First-principles data

Task: estimate the HSE06//r2SCAN+rVV10 result for an adsorbed Cu monomer on ML 1T-HfSe2 (remark: the same calculation in r2SCAN+rVV10 missed its lab check on barriers; the program warned about an electronic state; may depend on the cell and k-mesh).
Answer: hopping diffusion barrier E_hop along the lowest-barrier direction 0.449 eV

Q: What does rev-vdW-DF2 give for an isolated Ta adatom on clean β-Si3N4(0001) (before reaction with the surface) (remark: the same calculation in r2SCAN+rVV10 missed its lab check; the intact adatom is only metastable; the surface is metastable, as it has a lower form)?
A: The −E_ads, relative to the free atom (positive for stable adsorption) is 8.31 eV.

Task: estimate the GGA-PBEsol result for diffusion of O along the (11-21)[1-100] symmetric tilt GB in hcp Ti (remark: the same calculation in r2SCAN missed its lab check).
Answer: ΔE_sub of O relative to the most stable O state there 2.15 eV and energy of interstitial O above the most favourable O configuration there 0.00 eV

Q: What does DLPNO-CCSD(T)/CBS//B3LYP-D4 plus ωB97M-V/SMD solvation give for SiF3–OSi(OH)3 + H3O⁺(aq) (Si–O acid hydrolysis, SiO2 cluster model) (1 further explicit water, etchant at 1 M, a competing associative pathway, the lowest found being a different one) (remark: this method missed its lab check; with so few waters the barrier may be far off)?
A: The overall free-energy barrier ΔG‡ (25 °C, largest climb from the reactants or any earlier minimum) is 113.3 kJ/mol.

Q: What does HSE give for the chlorine interstitial in rhombohedral dibismuth triselenide (Δμi = 0 for all elements, relative to the elemental phases) (remark: a lower state may be missing; the guest may have taken a host atom's site; not checked against measurements)?
A: The defect formation energy at the valence band maximum (q = -1) is 1.22 eV.

Q: What does RPBE on rescaled rev-vdW-DF2 geometries give for substitutional S at the Si site 0.7 Å below the Si/Ti-terminated TiSi(210) surface (axis convention b < c < a) (remark: the same calculation in rev-vdW-DF2 missed its lab check on pure metals)?
A: The formation energy of substitutional S on the Si site relative to H2S(g) − H2(g) and Si(s) is 0.01 eV and the segregation energy E_seg with respect to the same type of site at a depth of 5.0 Å (negative if this site is favoured) is -0.72 eV.

Task: estimate the HSE result for a Si vacancy near the SiO2/Si0.5Ge0.5(001) interface (Si0.5Ge0.5 strained to Si) (0.9 Å into the Si0.5Ge0.5 from interface 1, at a site bonded to 1 Ge + 2 O + 1 Si) (remark: one site in one model).
Answer: total spin magnetization in charge state -2 0.00 μ_B and d_min(O-Si) across the vacancy, q = -2 1.68 Å

Q: What does PBEsol on r2SCAN geometries give for Nb on Al's site in IrAl in Pm-3m (remark: not checked against measurements; may not be converged with the cell's size)?
A: The defect formation energy of dissolved Nb, chemical potentials fixed by bulk Nb and bulk Al is 2.19 eV.

Q: What does r2SCAN with half a core hole give for an O atom (neighbours Ga at 1.86 Å (which has 4 O), Zn at 1.99 Å (5 O), Zn at 2.06 Å (5 O), In at 2.34 Å (6 O)) in reduced-density amorphous InGaZnO4 (ρ = 5.24 g cm⁻³) (melt-quench model no. 5, without defects, 1 eV smearing, energy calibration from the experimental ZnO peak position) (remark: such values missed their lab check; a learned potential made the glass)?
A: The rising-edge energy at 0.25 Mb in the O K-edge absorption spectrum is 532.19 eV, the absorption-weighted mean photon energy ⟨E⟩ at the O K edge from 528 to 548 eV is 538.93 eV, the energy of the 1st of 2 peaks in the oxygen K-edge X-ray absorption spectrum is 534.7 eV and the photon energy of O K-edge absorption peak 2 of 2 is 539.2 eV.

Task: estimate the optB86b-vdW on r2SCAN geometries result for manganese diffusing by the vacancy mechanism in platinum dialuminide (PtAl2) in Fm-3m (at an Al lattice site with a paired Al vacancy, rich limits bounded by the pure elements or by spontaneously forming vacancies, no competing compounds included) (remark: the same calculation in r2SCAN missed its lab check; diffusion in real samples may be far faster).
Answer: Q with thermal equilibrium vacancies (Pt-rich limit) 1.91 eV and Q with thermal equilibrium vacancies (Al-rich limit) 3.23 eV

Task: estimate the GGA-PBEsol result for the band of the O-H stretch of hydrogen-bonded OH bonded to Hf (one mode per cell) at the reacting site before the step O-H* + O-Hf(OH)3* → (O)2Hf(OH)2* + H2O (earlier: HfCl4 binds at O-H and loses Cl as HCl, then H2O replaces the grafted group's Cl with OH, releasing HCl (three times)) on amorphous SiO2 with a surface OH density of 4.1 nm⁻² (1.5 nm² surface cell) (remark: not checked against measurements; one small patch, and a learned potential made the glass; rough, from few k-points).
Answer: in-plane IR intensity per cell (x + y) 340 km/mol

Task: estimate the r²SCAN result for vanadium diffusing by the vacancy mechanism in ruthenium monoaluminide (RuAl) in Pm-3m (from substitutional V on the Ru sublattice plus an Ru vacancy, the most stable pair having V on an Al site) (remark: not checked against measurements; an upper bound; activation energies built on it missed their lab check).
Answer: Em (3D) 2.16 eV and energy of the highest solute–vacancy exchange transition state above the lowest-energy solute–vacancy pair 2.07 eV

Q: What does BEEF-vdW on rev-vdW-DF2 geometries give for an ordered monolayer of the carboxylic acid C8H8O2 (R-COOH → RCOO* + ½ H2, R = benzyl) on bare (111)-oriented rhodium surface (2-molecule cell, 4.02 molecules/nm²) (remark: this kind of calculation missed its lab check; such changes were mostly too negative)?
A: The coating-induced work function change is -1.10 eV.

Task: estimate the harmonic transition-state theory on r2SCAN+rVV10//rev-vdW-DF2 result for the surface reaction CpH_ads → Cp_ads + H_ads on NiAl(100) with Al termination (remark: the same calculation in rev-vdW-DF2 missed its lab check on barriers).
Answer: log10 of the forward rate coefficient in s⁻¹ at 200 °C 2.9, log10 of the forward rate coefficient in s⁻¹ at 300 °C 4.9, log10 of the forward rate coefficient in s⁻¹ at 400 °C 6.3, log10 of the site-normalized backward rate constant in s⁻¹ at unit coverages, 300 °C 1.3 and reactive sticking coefficient at 300 °C (log10) 0.0

Q: What does harmonic transition-state theory on rev-vdW-DF2 give for the reaction Al(CH3CH(CH2)CH3)3Cl* → Al(CH3CH(CH2)CH3)2Cl* + CH3CH(CH2)CH3* on Al/Cu-terminated η2-CuAl(001) (axes b < c < a) (remark: this method missed its lab check on barriers)?
A: The log10 of the forward rate coefficient in s⁻¹ at 200 °C is 5.2, the log10 of the forward rate coefficient in s⁻¹ at 300 °C is 6.6, the log10 of the forward rate coefficient in s⁻¹ at 400 °C is 7.6 and the log10 of the site-normalized backward rate constant in s⁻¹ at unit coverages, 300 °C is -1.3.

Q: What does RPBE on r2SCAN geometries give for Zr at an Mo site in a-Mo2C (unweighted average over sites) (remark: not checked against measurements; a learned potential made the glass; only 2 sites gave a value; sites were chosen for an easy hop of the host's atom)?
A: The Eb(solute–V_Mo), neighbouring pair, positive for attraction is 0.51 eV, the barrier to jump into a neighbouring Mo vacancy is 0.71 eV and the vacancy-hop activation energy relative to Mo self-diffusion (migration barrier difference minus binding energy) is -0.89 eV.

Q: What does DD-r2SCAN + one-dimensional multiphonon theory with HSE06 coupling give for an antimony–tellurium defect pair (Sb_Si–Te_Si) in diamond cubic elemental silicon in Fd-3m (total magnetization (μB): 0 for q = +1, 1 for q = 0) (remark: it has rearranged away from the named sites; depends on the cell's size; from an extrapolated curve; near or past the s-wave limit, so it only shows fast capture; such values missed their lab check badly, and real capture can be far faster)?
A: The σn(T = 300 K) for direct multiphonon capture of an electron at a defect of charge +1 is 4.4e-14 cm².

Q: What does r2SCAN+rVV10 give for Ba-doped tetragonal (P42/nmc) HfO2 with Ba on 6.25% of cation sites and compensating vacancies on 3.12% of O sites (in-plane cell vectors of the polar phase's (111) plane scaled by 0% biaxial strain, own orientation of lowest energy, one special quasi-random Hf30Ba2O62 cell) (remark: the tetragonal cell is distorted, and is tetragonal only on average)?
A: The Born effective charge Z* of Ba (average) is 2.84 e, the Born effective charge Z* of Hf (average) is 5.19 e and the Born effective charge Z* of O (average) is -2.60 e.

Task: estimate the LAK on r2SCAN geometries result for an O atom (bonded to 2 In and 2 Zn at 2.01 to 2.19 Å) in amorphous In-Zn oxide (In:Zn = 1:2) (defect-free, quenched sample 7) (remark: such values missed their lab check; a learned potential made the glass; the sign means little, as η is near 1).
Answer: C_Q(¹⁷O) -3.08 MHz

Task: estimate the HSE06 on r2SCAN+rVV10 geometries result for layered hexagonal phase of AlN with zirconium on 6.25% of the cation sites and a compensating cation-vacancy concentration of 2.08% of those sites, constrained to stay flat (in-plane lattice fixed to that of wurtzite (0001) at -1% biaxial strain, one Al44Zr3N48 special quasirandom structure) (remark: not checked against measurements).
Answer: ΔE vs. wurtzite film 391.5 meV per formula unit

Task: estimate the rev-vdW-DF2 on r2SCAN+rVV10 geometries result for the reaction Si-H + CH3OH → Si-OCH3 + H2 of one molecule with one Si-H bond in amorphous hydrogenated silicon with 10 at.% hydrogen content (simulated as H12Si108) (one typical site, bond length 1.5 Å, first shell of attacked Si: H 1.50 Å, Si 2.38 Å, Si 2.39 Å, Si 2.41 Å, first shell of leaving H: 1 Si) (remark: barely checked against measurements; a learned potential made the glass; some cells of the glass have a lower form; probably about 0.2 eV too low, to judge by coupled cluster on molecules).
Answer: TS energy (relative to the isolated molecule and bare glass) 2.25 eV

Task: estimate the LAK on r2SCAN geometries result for a Ga atom (neighbours O at 1.87, 1.93, 1.98 and 2.10 Å; H at 1.54 Å; nearest metal Ga at 2.89 Å; 1.54 Å from the defect) at an O vacancy holding one H (charge -1; as H on metal; the missing O was bonded to 3 Ga; nearest metals Ga at 1.6 Å, Ga at 1.7 Å, Ga at 2.2 Å, Ga at 3.2 Å and Ga at 3.3 Å) in amorphous Ga-Zn-O with Ga:Zn = 5:1 (remark: such values missed their lab check; a learned potential made the glass; metals trap two of the electrons).
Answer: C_Q(⁷¹Ga) -26.6 MHz and electric-field-gradient (EFG) asymmetry η 0.30

Q: What does one-shot HSE06 on r2SCAN+rVV10 orbitals and geometries give for a free-standing (010) film of 2 cation layers cut from polar orthorhombic (Pca21) HfO2 (polar axis c, in-plane lattice relaxed, with areas as cut, bare) (remark: not checked against measurements; the film left that phase as it relaxed, and what it became depends on the search)?
A: The surface excess energy per unit area relative to the parent crystal, averaged over both sides is 0.672 J/m2 and the energy difference E − Em (m: bulk monoclinic P21/c phase) is 624.3 meV per cation.

Q: What does r2SCAN on HSE06 geometries give for a hafnium–fluorine defect pair (Hf_In–F_i) in bixbyite diindium trioxide (charge +1, spin 1/2, on the In site with 6 O at a mean 2.19 Å, about C1 symmetry, nucleus: O with 4 In at 2.13 to 2.23 Å, 2.62 Å from the atom with the most spin) (remark: a lower, rearranged state exists)?
A: The ¹⁷O nuclear quadrupole coupling e²Qq/h is -0.77 MHz and the spin density integrated over the atom's Voronoi cell is 0.095 electrons.